DFT results

| crystal | space group | system | theory | result |
|---|---|---|---|---|
| Co2AlSi2 | P-3m1 | +3% biaxial strain in the (0001) plane | PBEsol | lowest zone-center optical phonon frequency (negative if imaginary) 189.2 1/cm |
| Mg3CdCu2 | P4/mmm | - | PBEsol | lowest zone-center optical phonon frequency (negative if imaginary) 79.76 1/cm; basal-plane resistivity due to electron-phonon scattering at 300 K 4.740 uOhm cm; e-ph resistivity at 300 K (I ∥ c) 5.038 uOhm cm; λ<sub>e</sub>-ph 0.289; electronic mean free path ℓ at 300 K 19.83 nm |
| Sr3PbSe4 | Pmmm | - | PBEsol | lowest zone-center optical phonon frequency (negative if imaginary) 45.22 1/cm |
| NaCa<sub>2</sub>TaO<sub>5</sub> | Immm, orthorhombic | - | r²SCAN | lowest zone-center optical phonon frequency (negative if imaginary) -102.9 1/cm; one-third of the trace of the high-frequency dielectric tensor 3.658; long-wavelength index of refraction (isotropic average) 1.913 |